Computed values

| compound | system | theory | remark | isotropic HFCC of ²⁹Si [MHz] | anisotropic HF interaction constant b for ²⁹Si (defined by A∥ = a + 2b) [MHz] |
|---|---|---|---|---|---|
| silicon | defect pair of a C interstitial defect and a F interstitial defect, charge 0, spin 1/2, about Cs symmetry, nucleus: Si with 4 Si at 2.30 to 2.37 Å, 3.4 Å from the atom with the most spin, mean of 2 alike | r²SCAN on HSE06 geometries | sensitive to the k-mesh; the isotropic part lacks core polarization | -43.5 | -6.27 |